At the HSEsol level, a two-dimensional structure of VZrHfS6 (Cm, no. 8) (2 ML) (remark: doubtful) shows an ionization energy of 6.66 eV.

At the DFT-PBEsol level, Fe4Nb3ZrP4 (Pm, no. 6) shows a bulk modulus of 256 GPa.

According to hybrid DFT (HSE06), ZnPt2Ni2Sc (Imm2, no. 44) has a theoretical band gap of 0.00 eV.

At the vdW-DF-C09 level, Pt_In⁰ in InPt4P (P4/mmm, no. 123) (pure-element reservoirs, 24-atom supercell) (remark: doubtful: it includes the strain energy of another functional's geometry) shows a defect formation energy of 1.87 eV.